DFT results

BaPbLuTaO6 (R3, no. 146) | HSE06 with spin-orbit coupling | E_g^dir − E_g (HSE06+SOC): 0.33 eV | valence-band-edge valley splitting calculated with HSE06: 11 meV
PbYO2Cl (I4mm, no. 107) | HSE06 with spin-orbit coupling | E_g^dir − E_g (HSE06+SOC): 0.13 eV | valence-band-edge valley splitting calculated with HSE06: 22 meV
TlGe3TeBr5 (P3m1) | HSE06 with spin-orbit coupling | E_g^dir − E_g (HSE06+SOC): 0.18 eV | valence-band-edge valley splitting calculated with HSE06: 201 meV